When zinc and tantalum co-doped GaN, hexagonal BN-like polymorph with planarity enforced, 4.17% and 2.08% of cation sites respectively (no applied stress, one SQS realization with cell contents Ga₄₅Zn₂TaN₄₈) is calculated with r2SCAN+rVV10, the unit-cell volume per cation site is 22.35 Å³ and the lattice constant ratio (c/a) is 1.426.

We ran rev-vdW-DF2 on the Ru(cyclo[C(CHCH₃)CHCHCHCHCH])(CH₂CHCHCH₂) surface species on (0001)-oriented ruthenium and found that its net adsorbate charge (Bader partitioning of the electron density) is -0.77 e, its ΔΦ upon adsorption (1 adsorbate per 1.59 nm²) is -1.19 eV and its wavenumber of the stiffest harmonic adsorbate mode is 3084 1/cm.

We ran r2SCAN+rVV10 on Sr-doped m-ZrO₂ (P21/c), 3.12 cat% Sr, with 1.56% compensating O vacancies (lattice-matched to the polar phase's (001) plane under +1% biaxial strain, own minimum-energy orientation, cation disorder from a single Zr₃₁SrO₆₃ SQS) and found that its mean Bader net atomic charge on strontium is 1.59 e, its mean Bader net atomic charge on zirconium is 2.68 e and its mean Bader net atomic charge on oxygen is -1.34 e.

When a 4-atom W cluster on TiN(111), with a full layer of O in the places of the next N, and H on one O in three (unreacted with the surface) is calculated with RPBE (remark: the same calculation in r2SCAN+rVV10 missed its lab check; a much lower form may have been missed; rests on an intact structure that is metastable against reacting with the surface; the flat form may be barely stable, or a saddle; an idealized termination), the energy of the heaped or upright form less the flat-lying form is -4.66 eV.